Simulation summary

Calculations on a surface O atom (bonded to 3 Zn, and to Ga of the adsorbate; 0.1 Å above the adsorbate-free surface's top heavy atom; one of 2 alike) beside the adsorbed product of the step GaMe3 → GaMe2* + Me* on pristine (10-10)-oriented slab of wurtzite-phase ZnO (adsorbed at a surface density of 0.75 × 10¹⁴ per cm²) with r2SCAN+rVV10 (remark: the product may have lower forms) yield a shortest bond length O-Zn of 1.96 Å, a longest bond length O-Zn of 2.09 Å and a bond length O-Ga (to the adsorbate) of 1.98 Å.